First-principles data

At the rev-vdW-DF2 level, the reaction H2O* + Cl* → HCl* + OH* on Mo(110) precovered with 8.9 Cl per nm² (lateral cell area: 1.12 nm²) (remark: not checked against measurements; the layer rearranges into a higher form than its reference, and a lower one may exist) shows a ΔE_rxn (species adsorbed separately) of -0.08 eV.
According to r2SCAN+rVV10//rev-vdW-DF2, the reaction Cu(CH3C(O)CHC(CH2)O)* → Cu* + CH3C(O)CHC(CH2)O* on Al/Cu-terminated η2-CuAl(001) (axes b < c < a) (remark: this method puts whole depositions too far uphill) has a ΔE_rxn (species adsorbed separately) of 0.18 eV.